| crystal | space group | system | functional | remark | result | experimental value |
|---|---|---|---|---|---|---|
| CsCl-type LaIn | Pm-3m | - | r2SCAN | - | bulk elastic modulus 52 GPa | - |
| KCdAsO4 | R-3, no. 148 | - | HSE06 | - | computed band-gap energy 4.14 eV | - |
| Mn2Si | P6_3/mmc, no. 194 | - | r2SCAN | - | volume per atom 12.7 Å3/atom | - |
| LiRh2Sb | Fm-3m, no. 225 | (2 2 1) facet | r2SCAN | - | surface formation energy 1.32 J m⁻² | - |
| Zr2AlC MAX phase | P63/mmc | - | r2SCANh | - | volume per atom 17.3 Å3/atom | - |
| pilsenite (Bi4Te3) | - | - | r2SCAN | - | ΔE_f -0.20 eV atom⁻¹ | - |
| Gd16Bi15GaO48 | R3, no. 146 | - | r2SCAN | the magnetic order is undecided | site magnetic moment (max.) 6.87 Bohr magnetons; magnetic polarization J 0.00 T; ferromagnetic stabilization energy relative to the lowest competing magnetic order -3 meV per magnetic atom | - |
| Rb3Hg2Cl7 | I4/mmm, no. 139 | - | r2SCAN | - | bulk elastic modulus 24 GPa | - |
| MgZn2-type YTc2 | - | - | r2SCAN+rVV10 | - | bulk elastic modulus 179 GPa | - |
| RuSeS | P213 | (110) surface | r2SCAN | - | surface formation energy 1.42 J m⁻² | - |
| Li4SrP2 | R-3m, no. 166 | - | HSE06 | - | computed lowest direct bandgap 2.50 eV; computed electronic band gap E_g with SOC included 1.63 eV | - |
| SrSb2F12 | P-4m2 | (001) surface | r2SCAN+rVV10 | - | electron affinity E_ea calculated with a semilocal XC functional 4.80 eV; semilocal IP 10.96 eV | - |
| cinnabar CdTe | P3121 | - | HSE06+D3 | - | computed lowest direct bandgap 1.23 eV; computed electronic band gap E_g with SOC included 0.96 eV; density ρ 6.72 g cm⁻³; signed distance to the hull of all other phases (positive above) 57 meV per atom | CdTe (F-43m): band gap 1.44 eV (298 K), density 5.86 g/cm³ (300 K); CdTe (phase not stated): band gap 1.44 eV (300 K, direct; zincblende and wurtzite not distinguished) |
| SrCoRuO5 | C2/c, no. 15 | - | r2SCAN+U | - | ΔE_f -1.77 eV atom⁻¹ | - |
| Zn16Ge15SiAs8P24 | P1, no. 1 | (1 1 -2) facet | r2SCAN | - | surface formation energy 0.89 J m⁻² | - |
| MgGeP2 | I-42d | - | HSE06 | - | computed lowest direct bandgap 2.11 eV; computed electronic band gap E_g with SOC included 2.10 eV | MgGeP2 (sphalerite, F-43m): band gap 2.0 eV |